Calculated properties

At the r²SCAN level, Co2ZnGe (space group P-6m2) shows a V/N of 12.3 A^3/atom.
According to r²SCAN, CaFeIn3O4 (space group Cm) has a V/N of 14.2 A^3/atom.
At the r2SCAN+rVV10 level, BiGaTiS5 (space group P2_1/c) shows a V/N of 21.8 A^3/atom.
At the r²SCAN level, ZnP2S6 (space group I-42d) shows a V/N of 22.7 A^3/atom.
According to r²SCAN, Sr3ZrSe5 (space group Cmcm) has a V/N of 29.6 A^3/atom.
At the rev-vdW-DF2 level, La12Cu5Si3BSe12S16 (space group P1) shows a V/N of 23.0 A^3/atom.
According to r²SCAN, SrGa2Sn3 (space group P42/mmc) has a V/N of 30.2 A^3/atom.
At the r²SCAN level, Ca3Ga3As4 (space group C2/m) shows a V/N of 23.9 A^3/atom.